We ran r2SCAN+rVV10 on a La<sub>2</sub>O<sub>2</sub>S (01-11)/CdTe (110) junction and found that its work of separation is 0.339 J/m², its shortest distance across is 2.27 Å and its interface dipole is -1.08 eV.
When F-43m ZnTe(110) on P4/nmm BaHBr(001) is calculated with r2SCAN+rVV10, the work of separation is 0.156 J/m², the shortest distance across is 3.55 Å and the interface dipole is -0.204 eV.
We ran r2SCAN+rVV10 on a PtCoO<sub>2</sub> (01-12)/Ta<sub>2</sub>C (01-11) junction and found that its work of separation is 3.19 J/m², its shortest distance across is 2.00 Å and its contact potential is 0.422 eV.
We ran r2SCAN+rVV10 on a K<sub>2</sub>SiF<sub>6</sub> (111)/4H SiC (11-20) junction and found that its work of separation is 0.453 J/m², its shortest distance across is 1.67 Å and its interface dipole is -3.09 eV.
We ran r2SCAN+rVV10 on Pa-3 CuS2(110) on P42/mnm SnO2(100) (remark: this method failed a lab check: work of separation) and found that its work of separation is 0.740 J/m².
We ran r2SCAN+rVV10 on a hexagonal CuAlO<sub>2</sub> (11-20)/SnNb<sub>2</sub>O<sub>6</sub> (100) junction and found that its work of separation is 0.501 J/m², its shortest distance across is 1.93 Å and its interface dipole is 0.685 eV.
When a PtCoO<sub>2</sub> (01-12)/SnO<sub>2</sub> (110) junction, coincidence cell 3 is calculated with r2SCAN+rVV10 (remark: this method failed a lab check: work of separation), the work of separation is 1.35 J/m².
We ran r2SCAN+rVV10 on a NaYS<sub>2</sub> (0001)/RbLuSe<sub>2</sub> (0001) junction and found that its work of separation is 1.07 J/m², its shortest distance across is 3.18 Å and its interface dipole is 1.58 eV.